{"compound": "gas-phase reaction SiI4 → SiI3 + I", "method": "optB88-vdW//PBE0-D3(BJ)", "enthalpy change for the reaction at 298 K [kJ mol⁻¹]": 246.6}
{"compound": "the gas-phase ligand exchange ZnCl2 + BH3 → ZnHCl + BH2Cl", "method": "PBE0-D3(BJ)//ωB97X-D3(BJ)", "remark": "not checked against measurements", "molar reaction enthalpy ΔrH at T = 298 K [kJ mol⁻¹]": 8.0}
{"compound": "the gas-phase insertion TiBr4 + SiH2 → Ti(SiH2Br)Br3", "method": "CCSD(T)//ωB97X-D3(BJ)", "remark": "the same calculation in ωB97M-V missed its lab check on transition metals' reaction enthalpies", "molar reaction enthalpy ΔrH at T = 298 K [kJ mol⁻¹]": -151.3}
{"compound": "gas-phase oxidative addition CoCp(CO) + NH3 → CoH(NH2)Cp(CO)", "method": "PW6B95-D3(BJ)//ωB97X-D3(BJ)", "remark": "the same calculation in ωB97M-V missed its lab check on transition metals' reaction enthalpies", "molar reaction enthalpy ΔrH at T = 298 K [kJ mol⁻¹]": 80.5}